Calculated properties

At the CCSD(T)//PBE0-D3(BJ) level, the gas-phase reaction WH2Cp2 → WHCp2 + H (remark: not checked against measurements) shows a heat of reaction, ΔH, at 298 K of 312.8 kJ mol⁻¹.